Calculated properties

- SiO2 (amorphous) with 2.1 × 10¹⁴ OSiMe3/cm² and 2.1 × 10¹⁴ OH/cm², etch step (*O)3Si(OH) + HCl(g) → (*O)2SiCl(OH) + *OH (HCl breaking the Si-O back bond), four-coordinate Si site, Si-O = 1.61/1.61/1.62/1.65 Å in the initial state, 1.65 Å bond dissociates, 1.45 nm² periodic cell: r²SCAN+rVV10 (remark: one patch of a glass that a learned potential made; one site of one small amorphous model; the reference surface relaxed to a lower form; charges from the smooth valence density) partial charge (Bader) on the reacting oxygen at the transition state -1.54 e, partial charge (Bader) on the reacting silicon at the transition state 3.16 e, partial charge (Bader) on the reacting chlorine at the transition state -0.71 e, partial charge (Bader) on the reacting hydrogen at the transition state 0.67 e